r2SCAN predicts that a Si dangling bond (backed by two O and one Si) with P in place of the Si near the interface of SiO2 on Si(111) (a-SiO<sub>2</sub> side of interface 1, d = 1.4 Å) (remark: one site in one model; shallow levels aren't counted) has a stable defect charge state q from VBM to CBM of Si of 0.00 e.

r2SCAN gives the Si dangling bond backed by Si_2O, with added OH, in the interface region of HfSiO<sub>4</sub> on a Si(001) substrate (0.7 Å deep in Si, interface 1, top HfSiO<sub>4</sub>/Si(001) interface) (remark: one site in one model; shallow levels aren't counted; a lower structure may be missing) a stable defect charge state q from VBM to CBM of Si of 0.00 e.